Compound  Symmetry  Theory  Result
CdW2O2S5  C2, No. 5  r²SCAN+D4  crystal density 4.38 g/cm3; energy relative to competing phases 297 meV/atom
Li6CaB8O16  P2, No. 3  r2SCAN meta-GGA  net magnetization 0.00 μB/atom
GdTeI  Pmmn, No. 59  r²SCAN+rVV10  formation energy -1.62 eV atom⁻¹
H|Ge2|Br at +1% strain with 21×10¹² electrons per cm²  -  r2SCAN meta-GGA  Stark-induced change in the band gap -49 meV; gate voltage 2.62 V; capacitance-equivalent SiO₂ thickness 1.89 nm